DFT results

a-InGaZnO4 obtained at a quenching rate of 270 K ps⁻¹, Ga atom (bonded to 6 O; 2.80 Å from the defect) at interstitial H (charge -1; as a hydroxyl; nearest metals Zn at 2.5 Å, Ga at 2.8 Å, In at 2.9 Å, Zn at 3.0 Å and Ga at 3.1 Å) by HSE06 on r2SCAN geometries (remark: such values missed their lab check; a learned potential made the glass; metals trap two of the electrons, and in HSE06 such forms are almost never as stable as charge +1; includes a lasting rearrangement of the glass) → ⁷¹Ga quadrupole coupling constant (C_Q) -21.4 MHz